Calculated properties

Q: What does PBEsol give for NbAu2Zn (Fm-3m)?
A: The wavenumber of the lowest-lying optical phonon at the Brillouin zone centre (negative if imaginary) is 95.84 1/cm.

Q: What does PET-MAD-S 1.6 (machine-learned potential) give for BaAlCuS3 (Cmcm)?
A: The wavenumber of the lowest-lying optical phonon at the Brillouin zone centre (negative if imaginary) is 56.82 1/cm.

Q: What does PET-OMat-S (machine-learned potential) give for YSc2AlN4 (Pmmm)?
A: The wavenumber of the lowest-lying optical phonon at the Brillouin zone centre (negative if imaginary) is -180.7 1/cm.

Q: What does PBEsol give for Ag6Si (P4/mmm)?
A: The wavenumber of the lowest-lying optical phonon at the Brillouin zone centre (negative if imaginary) is 82.03 1/cm.